First-principles data

PBEsol gives the (310) A15 Cr3Si surface (NM calculation) a surface formation energy of 3.42 J m-2.
HSE06 gives CdInAlSe4 (space group I-4, tetragonal) a calculated smallest valence-to-conduction band separation at the same k-point of 2.35 eV.